DFT results

MgZnO$_{2}$ (space group R$\bar{3}$m, no. 166) by AM05 → energy relative to the P$\bar{6}$m2 phase 6.13 meV atom⁻¹
HfTe (space group I4$_{1}$md, no. 109) by SCAN → energy relative to the P$\bar{6}$m2 phase 23.87 meV atom⁻¹
ZrSe (space group P6$_{3}$mc, no. 186) by GFN1-xTB (tight binding) → energy relative to the P$\bar{6}$m2 phase 14.03 meV atom⁻¹
RuB (space group Immm, no. 71) by r2SCAN+rVV10 (remark: doubtful: it includes the strain energy of another functional's geometry) → energy relative to the P$\bar{6}$m2 phase 6.59 meV atom⁻¹
HfS (space group P6$_{3}$mc, no. 186) by PBEsol → energy relative to the P$\bar{6}$m2 phase 577.8 meV atom⁻¹
ZrTe (space group Fm$\bar{3}$m, no. 225) by r2SCAN+SOC (remark: doubtful: it includes the strain energy of another functional's geometry) → energy relative to the P$\bar{6}$m2 phase 430.1 meV atom⁻¹